Calculated properties

With N12, we obtain for La₂Cu₂O₅ in C2/m, no. 12 (remark: doubtful: it includes the strain energy of another functional's geometry) an E_f of -2.13 eV/atom.

Calculations on Mg4Ag2InGaS8 in Amm2 with AM05 yield an E_f of -0.90 eV/atom.

Calculations on GaAlSb₂ in I4̄2d, no. 122 with MS0 (remark: doubtful: it includes the strain energy of another functional's geometry) yield an E_f of -0.20 eV/atom.

With PBEsol, we obtain for Li₂UF₈ in I4/mmm, no. 139 an E_f of -3.09 eV/atom.

With r2SCAN+rVV10, we obtain for MoRu₃Si₂ in P4/mmm, no. 123 (remark: doubtful: it includes the strain energy of another functional's geometry) an E_f of -0.47 eV/atom.

Calculations on MgHg₂Zn₂Te₅ in R3m, no. 160 with r2SCAN yield an E_f of -0.49 eV/atom.

With MS-PBEl, we obtain for FeNi2 in P-62m (remark: doubtful: it includes the strain energy of another functional's geometry) an E_f of -0.01 eV/atom.

Calculations on In4GeS3 in I4/mmm with PET-MAD-S 1.6 (machine-learned potential) yield an E_f of -0.46 eV/atom.

With HSE06, we obtain for Sc₂AsO in R3̄m, no. 166 an E_f of -2.04 eV/atom.

Calculations on Sm₆O₆TeS₂ in P3̄1m, no. 162 with r2SCAN (remark: doubtful: it includes the strain energy of another functional's geometry) yield an E_f of -3.05 eV/atom.

With rVV10, we obtain for InGa₅Se₅S in Cm, no. 8 an E_f of -0.57 eV/atom.

Calculations on Cd₆SSe₂Te₃ in Cm, no. 8 with vdW-DF3-opt1 yield an E_f of -0.45 eV/atom.

With BEEF-vdW, we obtain for a 2D slab of Ca₂FeO₃Br in P4/nmm, no. 129 (1 monolayer) (remark: not the ground state; doubtful: it includes the strain energy of another functional's geometry) an E_f of -2.25 eV/atom.

Calculations on a 2D slab of TiNbSe in P4/nmm, no. 129 (1 monolayer) with LDA yield an E_f of -0.76 eV/atom.

Calculations on Zr₂Ti₃RuN₆ in C2/m, no. 12 with HSE06 (remark: doubtful: it includes the strain energy of another functional's geometry) yield an E_f of -1.42 eV/atom.

With SevenNet-l3i5 (machine-learned potential), we obtain for TmH₃ in P6₃/mmc, no. 194 an E_f of -0.58 eV/atom.

With HSE06, we obtain for CePd₂Al₂In₆ in C2/m, no. 12 (remark: doubtful: it includes the strain energy of another functional's geometry) an E_f of -0.56 eV/atom.

Calculations on Ga₄Al₂N₃AsP₂ in R3, no. 146 with HSE06 (remark: doubtful: it includes the strain energy of another functional's geometry) yield an E_f of -0.41 eV/atom.

With r2SCAN+D3(BJ), we obtain for YCuBi₂ in P4/nmm, no. 129 an E_f of -0.50 eV/atom.

With rev-vdW-DF2, we obtain for Se₃S₅ in P1, no. 1 an E_f of -0.02 eV/atom.

In experiments on SiO2 (C2/c), the formation enthalpy is -906.9 kJ/mol, or -3.1331 eV/atom (coesite, 298 K, assessed from calorimetry and phase equilibria). With LDA, we obtain for coesite (SiO2) in C2/c (remark: doubtful: it includes the strain energy of another functional's geometry) an E_f of -3.04 eV/atom.

Calculations on Y8Ir6CuAu in I4/mmm with PBEsol yield an E_f of -0.73 eV/atom.

With optB88-vdW, we obtain for Ti3Mo in Imma (remark: doubtful: it includes the strain energy of another functional's geometry) an E_f of -0.01 eV/atom.

With BEEF-vdW, we obtain for beta′-Mg₉Si₅ an E_f of -0.09 eV/atom.